First-principles data

Within transition-state theory with Eckart tunneling on PBE0-D3(BJ)//ωB97X-D3(BJ), the gas-phase ligand exchange GeCl4 + BBr3 → GeBrCl3 + BBr2Cl (remark: not checked against measurements) is found to have a log10 of the rate constant in cm³ molecule⁻¹ s⁻¹ (100 °C, high-pressure limit) of -28.1, a log10 of the rate constant in cm³ molecule⁻¹ s⁻¹ (200 °C, high-pressure limit) of -25.3, a log10 of the rate constant in cm³ molecule⁻¹ s⁻¹ (300 °C, high-pressure limit) of -23.5 and a log10 of the rate constant in cm³ molecule⁻¹ s⁻¹ (400 °C, high-pressure limit) of -22.1. Within transition-state theory with Eckart tunneling on PBE0-D3(BJ)//ωB97X-D3(BJ), the gas-phase protolysis Si(CH3)2(NH2)2 + NH3 → Si(CH3)(NH2)3 + CH4 (remark: the same calculation in ωB97M-V missed its lab check on rates) is found to have a log10 of the rate constant in cm³ molecule⁻¹ s⁻¹ (100 °C, high-pressure limit) of -37.7, a log10 of the rate constant in cm³ molecule⁻¹ s⁻¹ (200 °C, high-pressure limit) of -32.9, a log10 of the rate constant in cm³ molecule⁻¹ s⁻¹ (300 °C, high-pressure limit) of -29.6 and a log10 of the rate constant in cm³ molecule⁻¹ s⁻¹ (400 °C, high-pressure limit) of -27.3. Within transition-state theory with Eckart tunneling on ωB97M-V//ωB97X-D3(BJ), the reaction of Si(OCH3)4 with HCOOH to form Si(OCH3)3(OCHO) and CH3OH in the gas phase (remark: this method missed its lab check on rates) is found to have a log10 of the rate constant in cm³ molecule⁻¹ s⁻¹ (100 °C, high-pressure limit) of -21.5, a log10 of the rate constant in cm³ molecule⁻¹ s⁻¹ (200 °C, high-pressure limit) of -20.3, a log10 of the rate constant in cm³ molecule⁻¹ s⁻¹ (300 °C, high-pressure limit) of -19.4 and a log10 of the rate constant in cm³ molecule⁻¹ s⁻¹ (400 °C, high-pressure limit) of -18.8. the reaction of Sn(CH3)4 with HI to form Sn(CH3)3I and CH4 in the gas phase was studied in transition-state theory with Eckart tunneling on r²SCAN-D4//ωB97X-D3(BJ) (remark: the same calculation in ωB97M-V missed its lab check on rates), where its log10 of the rate constant in cm³ molecule⁻¹ s⁻¹ (100 °C, high-pressure limit) equals -21.0, its log10 of the rate constant in cm³ molecule⁻¹ s⁻¹ (200 °C, high-pressure limit) equals -19.3, its log10 of the rate constant in cm³ molecule⁻¹ s⁻¹ (300 °C, high-pressure limit) equals -18.2 and its log10 of the rate constant in cm³ molecule⁻¹ s⁻¹ (400 °C, high-pressure limit) equals -17.4. Within transition-state theory with Eckart tunneling on r²SCAN-D4//ωB97X-D3(BJ), the gas-phase ligand exchange Cu(P(CH3)3)(acac) + SiH2Cl2 → Cu(P(CH3)3)Cl + SiH2ClOC(CH3)(CHC(CH3)(O)) (acac: acetylacetonate) (remark: not checked against measurements; overstated, as the saddle lies below the reactants) is found to have a log10 of the rate constant in cm³ molecule⁻¹ s⁻¹ (100 °C, high-pressure limit) of -19.0, a log10 of the rate constant in cm³ molecule⁻¹ s⁻¹ (200 °C, high-pressure limit) of -18.5, a log10 of the rate constant in cm³ molecule⁻¹ s⁻¹ (300 °C, high-pressure limit) of -18.1 and a log10 of the rate constant in cm³ molecule⁻¹ s⁻¹ (400 °C, high-pressure limit) of -17.9. Within transition-state theory with Eckart tunneling on PW6B95-D3(BJ)//ωB97X-D3(BJ), the gas-phase ligand exchange MoO2F2 + SiH(CH3)3 → MoH(O)2F + SiF(CH3)3 (remark: not checked against measurements) is found to have a log10 of the rate constant in cm³ molecule⁻¹ s⁻¹ (100 °C, high-pressure limit) of -20.5, a log10 of the rate constant in cm³ molecule⁻¹ s⁻¹ (200 °C, high-pressure limit) of -19.3, a log10 of the rate constant in cm³ molecule⁻¹ s⁻¹ (300 °C, high-pressure limit) of -18.5 and a log10 of the rate constant in cm³ molecule⁻¹ s⁻¹ (400 °C, high-pressure limit) of -17.9. Within transition-state theory with Eckart tunneling on r²SCAN-D4//ωB97X-D3(BJ), the gas-phase ligand-exchange reaction Ti(CH3)Cl3 + SiH3N(CH3)2 → Ti(N(CH3)2)Cl3 + SiH3CH3 (remark: not checked against measurements) is found to have a log10 of the rate constant in cm³ molecule⁻¹ s⁻¹ (100 °C, high-pressure limit) of -25.4, a log10 of the rate constant in cm³ molecule⁻¹ s⁻¹ (200 °C, high-pressure limit) of -23.7, a log10 of the rate constant in cm³ molecule⁻¹ s⁻¹ (300 °C, high-pressure limit) of -22.5 and a log10 of the rate constant in cm³ molecule⁻¹ s⁻¹ (400 °C, high-pressure limit) of -21.7. Within transition-state theory with Eckart tunneling on ωB97M-V//ωB97X-D3(BJ), the ligand redistribution InH2F(g) + SiH4(g) → InH3(g) + SiH3F(g) (remark: not checked against measurements; overstated, as the saddle lies below the reactants) is found to have a log10 of the rate constant in cm³ molecule⁻¹ s⁻¹ (100 °C, high-pressure limit) of -13.8, a log10 of the rate constant in cm³ molecule⁻¹ s⁻¹ (200 °C, high-pressure limit) of -13.5, a log10 of the rate constant in cm³ molecule⁻¹ s⁻¹ (300 °C, high-pressure limit) of -13.3 and a log10 of the rate constant in cm³ molecule⁻¹ s⁻¹ (400 °C, high-pressure limit) of -13.2.